DFT results

r2SCAN with HSE06 band edges run on MgZn3Se4 (P-43m), Ca-on-Mg substitution (Ca_Mg), an ordered alloy, with the pure elements as reservoirs (remark: not checked against measurements) finished: formation energy with Fermi level in mid gap = -0.52 eV, most stable charge with Fermi level in mid gap = 0.00 e
HSE run on rutile TiO2 (P42/mnm), Co on Ti's site (remark: not converged with the cell's size; less sure for a partly filled d or f shell; the host's gap is unsure; this method missed its lab check) finished: transition level above valence band (-2/-3) = 2.95 eV, transition level below conduction band (-2/-3) = 0.47 eV
ωB97X-D3(BJ) run on transition state of the gas-phase ligand exchange Ti(N(CH3)2)2Cl2 + SiH3N(CH3)2 → Ti(N(CH3)2)3Cl + SiH3Cl, singlet path finished: Ti-Cl distance (breaking bond) = 2.59 Å, Ti-Cl Mayer bond order (breaking bond) = 0.47, Si-N distance (breaking bond) = 1.95 Å, Si-N Mayer bond order (breaking bond) = 0.67, Ti-N distance (forming bond) = 2.11 Å, Ti-N Mayer bond order (forming bond) = 0.54
PBEsol on r2SCAN geometries run on WC (P-6m2), Y on W's site (remark: not checked against measurements; may not be converged with the cell's size) finished: solution energy (against bulk Y and bulk W) = 3.98 eV
ωB97X-D3(BJ) run on first-order saddle point on the gas-phase addition pathway from OsO4 + GeH4 to OsO2(GeH3O)(OH), singlet path finished: H-Ge distance (breaking bond) = 1.68 Å, H-Ge Mayer bond order (breaking bond) = 0.62, H-O distance (forming bond) = 1.40 Å, H-O Mayer bond order (forming bond) = 0.27, Ge-O distance (forming bond) = 2.42 Å, Ge-O Mayer bond order (forming bond) = 0.25
rev-vdW-DF2 run on CH3 adsorbed on Mo(321) precovered with 6.3 I per nm², 1.11 nm² cell finished: net Bader charge on the adsorbate = -0.45 e, work function change on adsorption = 0.11 eV, highest harmonic wavenumber of the adsorbate = 3017 cm-1
optB88-vdW//rev-vdW-DF2 run on dissociation of adsorbed O3 into O2* and O* on Rh(211) bearing 1.7 hexafluoroacetylacetonate per nm², 1.78 nm² cell, hfac: hexafluoroacetylacetonate (remark: not checked against measurements; it may split as it lands; the layer has a lower arrangement that the search missed; the search may have missed a lower arrangement of the layer) finished: reaction energy (each species adsorbed separately) = -2.65 eV
PBE0-D3(BJ) on r2SCAN+rVV10 geometries run on hydrogenated amorphous silicon carbon nitride (SiCN:H) with 21 at.% H (model composition Si46N32C26H28), reaction Si-H + HBr → Si-Br + H2 of one molecule with one Si-H bond, at one 1.49 Å bond picked for a low product, with the attacked Si bonded to 1 H, 2 N and 1 C, and the leaving H to 1 Si (remark: not checked against measurements; the glass is a bond-switching model; this glass's gap and easiest reactions may be those of defects) finished: energy of the molecule beside the bond before it reacts (relative to the free gas and the empty glass) = -0.25 eV
r²SCAN run on CuAu-I ordered InGaAs2 (P-4m2), Zn on Ga's site next to a vacancy of As, In and Ga in alternate (001) planes (the real alloy is mostly random), charge +2, atom: In with 3 As at 2.57 to 2.58 Å, 3.1 Å from the defect finished: Bader charge of In (ground state) = 0.66 e, change in the Bader charge of In (from the perfect crystal) = -0.05 e
r2SCAN+rVV10//rev-vdW-DF2 run on elementary step Al(CH3)3* → Al(CH3)2* + CH3* on NiAl(110) (Al/Ni termination) precovered with 5.3 CH3 per nm², 0.94 nm² cell (remark: the same calculation in rev-vdW-DF2 missed its lab check on clean surfaces' barriers; the saddle has no imaginary mode on a rigid slab) finished: reverse activation barrier from the separately adsorbed products = 0.51 eV
HSE run on an O vacancy near the interface of amorphous La2O3 on amorphous HfO2, 0.5 Å into the amorphous HfO2 from interface 1, at a site bonded to 2 Hf + 2 La (remark: one site in one model) finished: net spin moment (charge state +1) = 1 μB, shortest distance across the vacancy, Hf-Hf (charge state +1) = 3.53 Å, largest Hirshfeld spin of one atom, on Hf (charge state +1) = 0.32 μB
r2SCAN with semicore states run on In-Zn-O in the amorphous phase (In:Zn at. ratio 2:1), O atom (bonded to 4 In at 2.07 to 2.24 Å), defect-free, quenched sample 4 (remark: such values missed their lab check; a learned potential made the glass) finished: quadrupole coupling C_Q of ¹⁷O = 1.98 MHz
r2SCAN+rVV10 run on bare Ru(0001) surface, band of the symmetric stretch of H bonded to B and Ru (the lower in wavenumber of 2 such; one mode per cell) at the reacting site after the step BH3 → BH2* + H*, 1.0 nm² cell (remark: not checked against measurements; the product may have lower forms) finished: infrared intensity (per cell, field normal to the surface) = 0.1 km/mol
r2SCAN on r2SCAN+rVV10 geometries run on NH2-terminated α-cristobalite SiO2(101) (4.9 NH2/nm²), surface O atom (bonded to 2 Si, and to Hf of the adsorbate; 1.4 Å below the adsorbate-free surface's top heavy atom) beside intact adsorbed HfCl4, coverage 0.61 per nm² (remark: one of several forms of this termination; the surface is metastable, as it has a lower form) finished: Bader charge of O (ground state) = -1.61 e, Bader charge of O (with the core hole, counting its charge) = -0.92 e
r²SCAN run on amorphous oxide with a metal composition of In:Ga:Zn = 1:1:4, O atom (bonded to 2 In and 2 Zn; 2.97 Å from the defect) at an O vacancy holding two H (charge +2; as one H on metal and a hydroxyl; the missing O was bonded to 1 In, 1 Ga and 2 Zn; nearest metals Ga at 1.9 Å, Zn at 2.0 Å, In at 2.6 Å, Ga at 3.3 Å and Zn at 3.5 Å) (remark: such values missed their lab check; a learned potential made the glass; the structure isn't a minimum in HSE06) finished: quadrupole coupling C_Q of ¹⁷O = 1.94 MHz, field-gradient asymmetry η = 0.88
r2SCAN+rVV10 run on a shorted capacitor of tetragonal (P4mm) BaTiO3 (001) on SrO-ended SrRuO3(001) and under SrO-ended SrVO3(001), 17 cation planes thick, ending in TiO2, cubic perovskite SrRuO3 and cubic perovskite SrVO3 strained to fit the film, abrupt single-domain model, polarized away from the top interface, reached by spontaneous reversal from the opposite polarity, planes counted from the interface that the polarization points away from (remark: not checked against measurements) finished: density of states at the Fermi level in cation plane 7 = 1.2e-06 per eV per cation, density of states at the Fermi level in cation plane 8 = 2.3e-08 per eV per cation, density of states at the Fermi level in cation plane 9 = 1.7e-06 per eV per cation, density of states at the Fermi level in cation plane 10 = 1.2e-07 per eV per cation, density of states at the Fermi level in cation plane 11 = 2.5e-05 per eV per cation, density of states at the Fermi level in cation plane 12 = 1.8e-06 per eV per cation
HSE06 on r2SCAN geometries run on amorphous oxide with a metal composition of In:Ga:Zn = 5:1:6, O atom (bonded to 2 In, 1 Ga and 1 Zn; 3.16 Å from the defect) at an O vacancy with one H 2.5 Å away (charge -1; as H on metal; the missing O was bonded to 3 In; the metals nearest to the vacant site are In at 1.9 Å, In at 2.2 Å, In at 2.4 Å, In at 2.5 Å and Ga at 3.6 Å) (remark: such values missed their lab check; a learned potential made the glass; it may ionize in a larger cell; metals trap two of the electrons, and in HSE06 such forms are almost never as stable as charge +1; includes a lasting rearrangement of the glass) finished: quadrupole coupling C_Q of ¹⁷O = -2.91 MHz
r2SCAN+rVV10 run on wurtzite Al0.67Sc0.33N with Ca on 4.17% of the cation sites and Ti on 4.17% of the cation sites, stress-free, one quasi-random Al28Sc16Ti2Ca2N48 cell, uniform polarization reversal through the layered hexagonal structure finished: volume per cation site (at the transition state) = 22.73 Å³, c/a ratio (at the transition state) = 1.299, calculated band gap (at the transition state) = 1.64 eV
rev-vdW-DF2 run on transition state for O penetration into the Si-terminated TaSi2(10-12) surface, the most weakly bound atom of an adsorbed layer of 9.8 O atoms/nm² (10 per cell), with the others left on the surface, between its most stable site on the surface and that up to 2.15 Å deep (remark: a whole plane shifted sideways, so it may depend on the slab's size) finished: height of O above the clean surface's top atoms = -0.19 Å, distance from O to the nearest Si = 1.70 Å, distance from O to the nearest other O of the layer = 2.49 Å, Bader charge of O = -1.54 e
r2SCAN+rVV10//rev-vdW-DF2 run on Cu(P(CH3)3)Cp adsorbed on Cu(111) (remark: the same calculation in rev-vdW-DF2 missed its lab check) finished: formation energy (against Cu(P(CH3)3)Cp(g)) = -2.17 eV, formation energy (against Cu(s), CH4(g), PH3(g) and H2(g)) = 6.41 eV
GGA-PBEsol run on hydroxylated monoclinic ZrO2(-111), with 4.5 bridging OH per nm², band of the bend of OH bonded to Hf and two Zr (the higher in wavenumber of 2 such; one mode per cell) at the reacting site before the step O-H* + O-HfCl3* → (O)2HfCl2* + HCl (earlier: HfCl4 binds at O-H and loses Cl as HCl), 1.3 nm² cell (remark: not checked against measurements; rough, from few k-points) finished: infrared intensity (per cell, summed over both in-plane directions) = 240 km/mol
PBEsol on HSE06 geometries run on Si, substitutional S (S_Si), charge +1, spin 1/2, about Td symmetry finished: net spin on all the S atoms = 0.05 electrons, net spin on all the Si atoms = 0.95 electrons
RPBE on rescaled r2SCAN geometries run on CoSi (P2_13), freestanding 0.62-nm-thick (110)-oriented thin film, 12 atomic layers, both faces Si-terminated and cut 0.58 Å above the next Co/Si layer, with 3.7 Cl atoms/nm² adsorbed in an ordered layer on the top face, 300 K, current along [001] (remark: not checked against measurements; functionals differ widely on its moments) finished: ballistic conductance per width = 2.51 G₀/nm, ballistic conductance per cross-sectional area = 0.309 ×10¹⁵ S/m², ratio to the bulk's ballistic conductance per area = 4.10, ratio to the bulk's conductivity (at the same constant relaxation time) = 4.20, share of the ballistic conductance in the majority spin channel = 63 %, ratio to the clean film's ballistic conductance (along the same crystal direction) = 0.867
r²SCAN run on Os (P63/mmc), N trapped at a vacancy (remark: not checked against measurements) finished: log10 of the vacancies per host atom needed to trap half of the N (100 °C) = -30.3, log10 of the vacancies per host atom needed to trap half of the N (400 °C) = -17.0, log10 of the vacancies per host atom needed to trap half of the N (800 °C) = -10.8
r²SCAN run on β-Ga2O3, Be–F complex (Be_Ga–F_O), charge 0, at a 4-fold site of Ga and a 3-fold site of O, Cs symmetry, local vibrational mode: the 2nd highest of 2 (remark: its lab check passed, but had no case like this; may lie within the host's longitudinal optical band) finished: harmonic wavenumber = 847 cm-1
GGA-PBEsol run on β-Si3N4(0001) functionalized with NH2 at 6.0/nm² and NH at 6.0/nm², band of the scissor of NH2 bonded to Si (3 modes per cell) at the reacting site before the step N-H* + SiPh(OMe)3 → N-SiPh(OMe)2* + MeOH, 1.5 nm² cell (remark: not checked against measurements; rough, from few k-points) finished: infrared intensity (per cell, summed over both in-plane directions) = 29 km/mol
HSE run on zincblende SiGe (F-43m), Ir-on-Si substitution (Ir_Si), an ordered alloy, net spin 0 μB at charge +1 and 1 μB at charge 0 (remark: such values missed their lab check) finished: emission width at 0 K (electron capture at charge +1) = 0.09 eV, emission width at 0 K (hole capture at charge 0) = 0.09 eV
PBEsol on HSE06 geometries run on monoclinic HfO2 (P21/c), Be on Hf's site, charge -1, spin 1/2, about C1 symmetry, nucleus: O with 3 Hf at 2.11 to 2.24 Å and 1 O at 2.19 Å, with the most spin (remark: this charge is never the stable one) finished: isotropic ¹⁷O hyperfine coupling a = -20.3 MHz, axial ¹⁷O hyperfine coupling b (A∥ = a + 2b) = -81.5 MHz, quadrupole coupling eQVzz/h of ¹⁷O = -7.83 MHz, net spin on the atom (in its Voronoi cell) = 0.529 electrons
ωB97M-V/C-PCM//B3LYP-D4 run on OH⁻-mediated Ge–O bond scission in the GeO2 model cluster Ge(OH)3-OGe(OH)3 in water, 4 further explicit waters, etchant at 1 mol/L, associative path (remark: this method missed its lab check) finished: Gibbs energy of the reactant complex relative to the separated reactants (25 °C) = -32.3 kJ/mol, Gibbs energy of the first transition state relative to the separated reactants (Ge-O forms and H transfer, 25 °C) = -20.7 kJ/mol, Gibbs energy of the intermediate relative to the separated reactants (adduct, 25 °C) = -45.1 kJ/mol, Gibbs energy of the second transition state relative to the separated reactants (Ge-O breaks, 25 °C) = -11.6 kJ/mol, Gibbs energy of the product complex relative to the separated reactants (25 °C) = -31.2 kJ/mol
HISS run on MgO (Fm-3m), Ti on Mg's site, net spin 0 μB at charge +2 and 1 μB at charge +1 (remark: the carrier changes its orbital on the way; such barriers missed their lab check, and real ones can be far lower) finished: Marcus capture barrier (electron capture at charge +2) = 1.74 eV, classical capture barrier from the configuration-coordinate curves (hole capture at charge +1) = 0.72 eV, Marcus capture barrier (hole capture at charge +1) = 0.64 eV
r²SCAN run on interstitial H in amorphous In-Y-O with an In/Y atomic ratio of 5/1, charge +1, as a hydroxyl whose O is bonded to In at 2.17 Å, In at 2.24 Å, In at 2.52 Å, with the next O 2.14 Å from H (remark: a learned potential made the glass; this method's wavenumbers just missed their lab check) finished: harmonic O-H stretch wavenumber = 3601 cm-1, O-H bond length = 0.973 Å, Bader charge of H = 0.56 e
PBEsol on HSE06 geometries run on GaN, Ca–Li complex (Ca_Ga–Li_Ga), charge -2, spin 1/2, about Cs symmetry, nucleus: Ga with 4 N at 1.94 to 1.96 Å, 3.35 Å from the atom with the most spin finished: quadrupole coupling eQVzz/h of ⁶⁹Ga = 4.73 MHz, net spin on the atom (in its Voronoi cell) = -0.001 electrons